Computed values

Formula, Space group, Case, Functional, Remark, Result
O vacancy near the interface of a SiO2 layer on the polar faces of GaN, -, "1.2 Å into the amorphous SiO2 from interface 1, the Ga face, (0001), of GaN against SiO2, total charge +1, reaction: H in the O vacancy → the vacancy + H on a nearby anion", DFT (r2SCAN), one path at one site in one model; the products have a lower arrangement; not checked against measurements, E_TS − E_FS 1.40 eV; reaction energy 1.01 eV
"MoS2 (4 ML, layer sequence AbA BcB AbA BcB)", -, "site letters run upward, cations lowercase and anions uppercase, doped between two symmetric gate electrodes, Fermi statistics at 300 K, nuclei fixed", rev-vdW-DF2 with spin-orbit coupling, not checked against measurements; rough if the carriers fill a light pocket, electron chemical potential referenced to the valence band maximum (VBM) at a hole density p_2D = 3×10¹³ cm⁻² -83 meV; electron chemical potential referenced to the valence band maximum (VBM) at a hole density p_2D = 1×10¹³ cm⁻² -20 meV; electron chemical potential referenced to the valence band maximum (VBM) at a hole density p_2D = 0.3×10¹³ cm⁻² 23 meV; μ − E_CBM at an areal electron density of 0.3×10¹³ cm⁻² -58 meV; μ − E_CBM at an areal electron density of 1×10¹³ cm⁻² -24 meV; μ − E_CBM at an areal electron density of 3×10¹³ cm⁻² 10 meV
the reactant complex of the gas-phase reaction Ru(dmbd)(CO)2 + cyclo[NHSiH2NHSiH2] → RuH(cyclo[NSiH2NHSiH2])(dmbd)(CO)2, -, "singlet; second reactant: a molecular model of a silazane ring of two Si; surface modeled: silicon nitride; dmbd: 2,3-dimethylbutadiene", ωB97X-D3(BJ), -, H–N separation for the bond that undergoes scission in the reaction 1.01 angstrom; Mayer bond order (MBO) of the H–N bond cleaved during the reaction 0.94; r(Ru–H) for the bond made in the reaction 4.08 angstrom; Ru-H Mayer bond order (bond formed by the reaction) 0.00; r(Ru–N) for the bond made in the reaction 3.56 angstrom; Ru-N Mayer bond order (bond formed by the reaction) 0.00
single Co atom on freestanding monolayer 1H-WS2 with one W and three adjacent S atoms removed from the upper face, -, at the highest point of the minimum-energy path through the sheet, r2SCAN+rVV10, -, energy required to deform the sheet 1.31 eV
GeF4(ads) on clean Cu(111), -, molecularly adsorbed at 1.14 per nm², r2SCAN+rVV10, "at best metastable, as a reacted form is lower in r2SCAN+rVV10", shortest adsorbate–surface Ge–Cu distance 2.31 angstrom; shortest adsorbate–surface F–Cu distance 2.01 angstrom; largest Δd(Ge-F) on adsorption 0.281 angstrom
"hydroxylated α-Al2O3(0001), with 15.3 bridging OH per nm²", -, "F atom (in F4P; bonded to P; F-P 1.59 Å; one of 2 alike) of reacted PF5 (split into F4HOP (with OH from the slab, with no bond to the surface) and F (on Al)), coverage 0.73 per nm²", r2SCAN on r2SCAN+rVV10 geometries, other products may be lower, "ground-state QTAIM charge of F -0.80 e; Bader charge on F in the core-hole state, including the charge of the hole 0.01 e; Bader electron gain ΔN of the adsorbate in response to core ionization (overestimates the transferred charge) 0.12; initial-state ΔBE(F 1s) range across like atoms (max − min) 0.15 eV"
diamond cubic silicon, No. 227, F on a lattice site, hybrid DFT (HSE06), -, emission FWHM at room temperature for electron capture in charge state +1 0.21 eV
Ta-terminated rock-salt TaN(111) / C54 TiSi2(001) junction, -, "layers listed bottom to top, 7:3 surface-cell match, strain up to 0.3%, close-packed rows of each crystal rotated 18° from those of the previous one, a < b < c setting", r2SCAN + Landauer transport, this method missed its lab check on sharp joins of pure metals; an idealized interface, specific resistance (resistance × area) 2.43 fΩ m²; average electron reflection probability R from the lower TaN side 83.7 %; mean electron reflection probability for incidence from the upper TiSi2 49.4 %; specific Landauer conductance (per unit area) 0.2740 ×10¹⁵ S/m²
gaseous LaBr, -, -, PBE0-D3(BJ), a ground state's spin is unsure, permanent electric dipole moment 4.20 D; orbital energy of the HOMO -4.22 eV; calculated E_LUMO − E_HOMO 2.42 eV; E_ZPE 1.3 kJ/mol; absolute entropy at 298 K (standard state) 268 J/(mol K); harmonic ν̃ of the most intense IR band 225 cm⁻¹
"tetragonal (P42/nmc) phase of HfO2 doped with Mg on 6.25% of cation sites, with 3.12% of the O sites vacant for charge compensation", -, "in-plane lattice fixed to the polar phase's (001) plane at 0% biaxial strain, most stable orientation of this phase, one Hf30Mg2O62 special quasirandom structure", r2SCAN+rVV10, "the tetragonal cell is distorted, and is tetragonal only on average", mass density 10.055 g cm⁻³; effective polar phonon frequency 236 cm⁻¹
reactant complex of the gas-phase reaction Ru(EtCp)2 + Si(OH)(NH2)3 → Ru(OSi(NH2)3)(EtCp) + EtCpH, -, singlet; second reactant: a molecular model of a silanol on nitride; surface modeled: silicon nitride; EtCpH: 1-ethylcyclopentadiene, PW6B95-D3(BJ)//ωB97X-D3(BJ), not checked against measurements, 298 K enthalpy referenced to the isolated reactants -33.0 kJ/mol
solid W(C10H16Si)(CO)3 (C10H16Si has SMILES Cc1ccc([Si](C)(C)C)cc1), -, "molecular solid, P21/c, 4 f.u. per primitive cell, assumed isostructural with the chromium analogue", rev-vdW-DF2, -, W-C bond length (avg.) 2.237 angstrom; shortest intermolecular O···H distance 2.41 angstrom; shortest intermolecular C···H distance 2.77 angstrom; shortest intermolecular O···C distance 3.13 angstrom; shortest intermolecular W···O distance 4.04 angstrom
amorphous In-Ga-Zn-O (In:Ga:Zn = 1:3:2), -, "In atom (neighbours O at 2.06, 2.08, 2.12, 2.14 and 2.32 Å; nearest metal In at 3.24 Å; 4.77 Å from the defect) at an O vacancy (charge +1; the missing O was bonded to 2 Ga and 1 Zn; nearest metals Ga at 1.7 Å, Ga at 1.7 Å, Zn at 2.6 Å, Ga at 3.3 Å and Zn at 3.5 Å)", LAK on r2SCAN geometries, not checked against measurements; a learned potential made the glass; the isotropic part lacks core polarization; this form is never the stable one in HSE06, isotropic part of the ¹¹⁵In hyperfine tensor 63.6 MHz; smallest-magnitude eigenvalue of the In-115 hyperfine matrix 60.3 MHz; ¹¹⁵In A-tensor principal value (middle by absolute value) 60.5 MHz; ¹¹⁵In hyperfine coupling tensor principal component (largest in magnitude) 69.9 MHz
(101) face of alpha-cristobalite SiO2 carrying 4.9 hydroxyls per square nanometre as single silanols, -, "reacted Zr(NEtMe)4 (turned into C12H34N4Zr (with H2 from the slab, on O)), adsorbate coverage of 0.61 per nm²", r2SCAN on r2SCAN+rVV10 geometries, other products may be lower, change in vacuum level on adsorption (after minus before) -1.43 eV
monoclinic (P21/c) HfO2, -, "clamped to the polar phase's (111) plane at -1% biaxial strain, in its own lowest orientation", r2SCAN+rVV10, not checked against measurements; the monoclinic phase is strongly distorted, relative energy with respect to the ferroelectric Pca2_1 film 32.8 meV per formula unit
InGaZnO4 in the amorphous phase, -, "O atom (of a hydroxyl; neighbours Ga at 1.98 Å (which has 5 O), In at 2.14 Å (6 O); H at 0.988 Å; 0.99 Å from the defect) at interstitial H (charge -1; as a hydroxyl; nearest metals Ga at 2.5 Å, In at 2.6 Å, Zn at 2.8 Å, Zn at 2.9 Å and In at 3.1 Å)", LAK ΔSCF on r2SCAN geometries, "a learned potential made the glass; it may ionize in a larger cell; metals trap two of the electrons, and in HSE06 such forms are almost never as stable as charge +1; without the cell's charged background, about 0.2 eV higher per unit of positive charge", ΔE_B(O 1s) with respect to the pristine-film O average 0.89 eV